First-principles data

Compound  Symmetry  Method  Result
FeCrAs₄  P2/m, monoclinic  r2SCAN meta-GGA  ρ_calc 6.86 g/cc; decomposition energy (negative if stable) 28 meV atom⁻¹; cohesion energy 3.45 eV per atom; Fermi-level density of states 0.36 per eV per atom
MgSb₂Se₄  Cmc2₁, orthorhombic  r2SCAN+rVV10  ρ_calc 5.14 g/cc; decomposition energy (negative if stable) -2 meV atom⁻¹; cohesion energy 3.23 eV per atom
Ir₂SmBa₃O₉  P6₃/mmc, hexagonal  r2SCAN meta-GGA  ρ_calc 8.09 g/cc; decomposition energy (negative if stable) -3 meV atom⁻¹; Fermi-level density of states 0.29 per eV per atom
CsAlTe3  P21/c  r2SCAN+rVV10  ρ_calc 4.59 g/cc; decomposition energy (negative if stable) 8 meV atom⁻¹; cohesion energy 3.20 eV per atom